Computed values

AuScO3 (Cmmm) by DFT-r2SCAN => optical dielectric constant 6.21, ionic dielectric constant 10.2, index of refraction 2.49, linear birefringence 0.416, sub-gap reflectivity R 0.183, high-frequency polarizability α∞ 9.74 Å³ per formula unit
Rb4CdCl6 (R-3c) by r2SCAN and r2SCAN+rVV10 => optical dielectric constant 2.56, ionic dielectric constant 2.92, index of refraction 1.60, linear birefringence 0.005, sub-gap reflectivity R 0.053, high-frequency polarizability α∞ 27.7 Å³ per formula unit [experimental value: refractive index = 1.58 (at 589 nm)]